When the silicon-vacancy pair (SiAs–VAs) in gallium arsenide (in its lowest form at each charge) is calculated with HSE06 (remark: the pair may not be bound; a charge isn't stable at this strain), the transition level above the valence band top at +2% biaxial strain in the (001) plane in the most favourable orientation (0/-2) is 0.962 eV.